Computed values

1. MoCp(CO)2(NO) adsorbed on Mo(321) precovered with 10.8 NH per nm², surface cell area 1.67 nm²: RPBE//rev-vdW-DF2 (remark: the same calculation in rev-vdW-DF2 missed its lab check on clean surfaces; the surface itself rearranges; an adsorbed state may be short-lived; it may split as it lands; it binds differently on the clean surface) change in adsorption energy from the clean surface (positive if weaker) 3.33 eV